Calculated properties

Q: What does r²SCAN give for the (100) surface of MnRhSb [F-43m] (ending in half a plane of Rh over MnSb)?
A: The work function is 4.20 eV.

Q: What does r²SCAN give for the (101) surface plane of Sc2MgPd4Al [P4/mmm] (outermost layer a half layer of MgAl, subsurface 2 Pd)?
A: The work function is 4.05 eV.